When orthorhombic EuLu2Se4 [Pnma, #62] is calculated with r²SCAN+rVV10, the average QTAIM atomic volume of Eu is 20.6 Å3, the average QTAIM atomic volume of Lu is 14.4 Å3 and the average QTAIM atomic volume of Se is 32.7 Å3.